C2I4O2Pt2 (C2/c, No. 15), at 4 GPa
functional: optB88-vdW
computed VBM–CBM gap: 1.40 eV

ordered In0.8Ga0.2P0.2As0.8 (Imm2, No. 44)
functional: PBEsol
computed VBM–CBM gap: 0.00 eV

YPt2B2C (yttrium platinum borocarbide) (I4/mmm, No. 139), -1% uniaxial strain along [001]
functional: r2SCAN+SOC
computed VBM–CBM gap: 0.00 eV
experiment: unstrained YPt2B2C (LuNi2B2C type, I4/mmm): band gap = 0 eV (a metal, no gap)

rock-salt tin(II) telluride (Fm-3m, No. 225)
functional: M06-2X
computed VBM–CBM gap: 2.25 eV
experiment: band gap = 0.3 eV (0 K)

Cu2ZnSiSe4 (Pmn21)
functional: SOGGA11-X
computed VBM–CBM gap: 3.65 eV
experiment: band gap = 2.2 eV (wurtz-stannite, 300 K, indirect)

SrFeAl2 (Cmcm, No. 63)
functional: HSE06
remark: not the ground state
computed VBM–CBM gap: 0.00 eV

Fe9Ge (C2/m, No. 12), spins ferromagnetic
functional: PBEsol
computed VBM–CBM gap: 0.00 eV

C10H10Cl2CdN6O2 (P-1, No. 2)
functional: evGW@r2SCAN
computed VBM–CBM gap: 6.28 eV